First-principles data

| crystal | space group | case | functional | result |
|---|---|---|---|---|
| C15 YRh$_{2}$ | - | (111) facet, slab: large | the study of adsorption in BEEF-vdW (on RPBE's structures) | standard deviation of the hydrogen adsorption energy over the BEEF-vdW ensemble 0.08 eV; BEEF-vdW ensemble standard deviation of the CH$_{3}$ adsorption energy 0.13 eV; σ$_{BEEF}$-vdW(ΔE$_{ads}$(H) − ΔE$_{ads}$(CH$_{3}$)) 0.06 eV |
| LuTi$_{8}$O$_{6}$ | P2/m, no. 10 | (001) facet | DFT-r2SCAN | E$_{surf}$ 1.54 J/m² |
| NaLiSr$_{4}$Co$_{16}$Al$_{12}$Si$_{4}$ | P4mm, no. 99 | - | DFT-r2SCAN | maximum atomic magnetic moment μ$_{max}$ 0.65 Bohr magnetons; μ_0M_s 0.00 T; abs((N_↑ − N_↓)/(N_↑ + N_↓)) at E$_{F}$ 1 % |
| KAl$_{7}$Si$_{2}$F$_{30}$ | C2/c, no. 15 | - | DFT-r2SCAN | bulk modulus 42 GPa |